Simulation summary

CuSnF6 in #2, neutral F-site vacancy (site 3 of 3), 32-atom simulation cell; GGA-PBEsol; net spin moment of the cell: 3 μB; largest spin moment on one atom: 0.637 μB
LaSc2RuO6 in #146, N replacing O (3-fold site), 1 in every 24 substituted; GGA-PBEsol; net spin moment of the cell: 5 μB; largest spin moment on one atom: 0.825 μB
β-Ga2O3, neutral Ga-site vacancy (4-fold site), 30-atom simulation cell; GGA-PBE; net spin moment of the cell: 3 μB; largest spin moment on one atom: 0.432 μB
V2CoNiSi2 in #160, neutral Si-site vacancy (next to 3 Co and 1 Ni), 24-atom simulation cell; GGA-PBEsol; net spin moment of the cell: 0.000 μB; largest spin moment on one atom: 0.000 μB
TaNbO5 in #10, H replacing O (site 2 of 6), 1 in every 20 substituted; r²SCAN; net spin moment of the cell: 1 μB; largest spin moment on one atom: 0.124 μB
CdZnSe2 in #156, As replacing Se (next to 3 Cd and 1 Zn), 1 in every 18 substituted; GGA-PBEsol (remark: doubtful); net spin moment of the cell: 0.499 μB; largest spin moment on one atom: 0.103 μB
Ga3Al9O16N2 in #1, long dopant–dopant distance; GGA-PBEsol; net spin moment of the cell: 2 μB; largest spin moment on one atom: 0.566 μB; interaction energy of the pair (negative for attraction): 0.063 eV
Ag2AlGaS4 in #82, neutral Ga-site vacancy, 32-atom simulation cell; r2SCAN+D4; net spin moment of the cell: 2.976 μB; largest spin moment on one atom: 0.245 μB
Al2NP in #160, neutral P-on-Al antisite (4-fold site), 28-atom simulation cell; GGA-PBEsol; net spin moment of the cell: 0.062 μB; largest spin moment on one atom: 0.001 μB
Cs2ReCl6 in Fm-3m, S substituting for Cl, 1 in 24; rSCAN; net spin moment of the cell: 11 μB; largest spin moment on one atom: 2.433 μB
GaAl2F9 in #65, S replacing F (site 4 of 4), 1 in every 18 substituted; r²SCAN; net spin moment of the cell: 1 μB; largest spin moment on one atom: 0.564 μB
Ge3N4 in #159, C replacing N (site 2 of 4), 1 in every 16 substituted; GGA-PBE (remark: doubtful); net spin moment of the cell: 1 μB